| Crystal | Symmetry | Theory | Result |
|---|---|---|---|
| rhombohedral CuRa2O2Cl | No. 166 | r2SCAN+rVV10 shifted to the HSE06 gap | no(589 nm) 1.91; n (E ∥ c, λ = 589 nm) 1.84 |
| tetragonal Sn2InSc2 | No. 127 | DFT (r2SCAN) | density of states at the Fermi level 0.62 per eV per atom |
| bcc Fe | No. 229 | DFT (r2SCAN) | interband contribution to ε2 at 3 eV 14; interband contribution to ε2 at 5 eV 5.8 |
| tetragonal Ru2ScSi2 | No. 139 | DFT (r2SCAN) | perceptual lightness L* 74; colour parameter a* -1; b* value 7; CIE 1976 a,b chroma 7 |
| Sr2AgGa4Ge3 | P-4m2 | DFT (r2SCAN) | bare Drude plasma energy 4.22 eV; minimum unscreened ħω_p over polarizations 1.40 eV; first (lowest) plasmon energy 13.11 eV; Q_LSP (−ε′/ε″) at 633 nm 0.22; solar-weighted absorptance of an optically thick sample 38 %; fraction of daylight transmitted by a 10-nm-thick film 21 % |
| triclinic C12H23PSe | No. 2 | r2SCAN+rVV10 | heat of formation -0.16 eV/atom |
| ScVF7 | Cmcm | r2SCAN+U | computed bandgap energy 1.71 eV |
| NiCu2 | Pnma | DFT (r2SCAN) | 3d-projected electron count per Ni site in the occupied bands 9.0; mean energy of the filled nickel 3d states measured from the Fermi level -1.35 eV; 3d-projected electron count per Cu site in the occupied bands 9.8; mean energy of the filled copper 3d states measured from the Fermi level -2.89 eV |